{"compound": "(11-20)-oriented rhombohedral Cd5STe4 surface", "space_group": "R3m", "system": "Cd5STe4 termination above Cd5STe4, from the bulk band edges", "method": "HSE", "conduction band minimum below the vacuum level [eV]": 4.53}
{"compound": "Sr3ZnNb2O9", "space_group": "P-3m1", "system": "(11-21) surface, ending in O (out of NbO2) over NbO (out of NbO2) and SrO, from the bulk band edges", "method": "r²SCAN", "conduction band minimum below the vacuum level [eV]": 3.05}
{"compound": "Ca3AsN", "space_group": "Pnma", "system": "(100) surface, ending in Ca over CaAsN, from the bulk band edges", "method": "r²SCAN", "conduction band minimum below the vacuum level [eV]": 0.64}
{"compound": "KOH·4H2O", "space_group": "P21/c", "system": "(11-1) surface, ending in O over KH3, from the bulk band edges", "method": "HSE", "conduction band minimum below the vacuum level [eV]": 0.75}